Computed values

Within r²SCAN+rVV10, a Ga atom (in Cl5Ga2; bonded to 3 Cl, and to O of the surface) of the adsorbed product of the step O-H* + Ga2Cl6 → O-Ga2Cl5* + HCl on hydroxylated α-Al2O3(0001) surface with 15.3 bridging OH groups per nm² (areal coverage of 0.73 per square nanometer) (remark: the product may have lower forms) is found to have a minimum Ga–Cl bond length of 2.18 Å, a longest Ga–Cl bond length of 2.29 Å, a Ga–O bond length to the surface of 1.81 Å and a Δz above the uppermost heavy atom of the adsorbate-free surface of 1.9 Å.